r2SCAN+rVV10 predicts that Sb on the P site (Sb_P) (3-fold site) in orthorhombic MgP2 [No. 64] (1 in 48) has a substitution energy of 1.02 eV. r2SCAN gives MgZrSb2 [P-3m1] a lattice constant a of 4.132 Å and a lattice constant c of 6.933 Å. r2SCAN gives Cl on the S site (Cl_S) (3-fold site) in rhombohedral LaCr6S8 [No. 148] (1 in 16) a density of states within about 0.4 eV of the Fermi level of 0.380 states/eV per atom. HISS+SOC gives FrCuO [Cmcm] a theoretical band gap of 2.49 eV. MGGAC gives tetragonal CrMnAl [No. 107] a density of states within about 0.4 eV of the Fermi level of 0.605 states/eV per atom. LDA gives monoclinic Sb6S4Te5 [No. 12] a mean electron effective mass of 0.19 m_e. HSE06 gives the tetragonal Y3ZnGa2(110) surface [No. 123] (7.4 Å film) (remark: doubtful: it includes the strain energy of another functional's geometry) a surface energy of 1.14 J/m2. PBEsol predicts that the orthorhombic K2AuCoO4(010) surface [No. 38] (11.1 Å film) has a surface energy of 0.21 J/m2. PET-OMat-S (machine-learned potential) predicts that Zr on the Ti site (Zr_Ti) in cubic TiTaWAl [No. 216] (1 in 8) has a substitution energy of 0.41 eV. PBEsol predicts that rhombohedral ScRh4Ga3 [No. 166] has a lowest optical phonon at the zone centre (negative if imaginary) of 114.4 cm⁻¹. r2SCAN+SOC gives Cd on the Si site (Cd_Si) in cubic NiSi2 [No. 225] (1 in 32) (remark: doubtful) a density of states within about 0.4 eV of the Fermi level of 0.271 states/eV per atom. PBEsol gives the monoclinic Ni3Te2Se4(010) surface [No. 12] (7.3 Å film) a density of states within about 0.2 eV of the Fermi level of 0.565 states/eV per atom.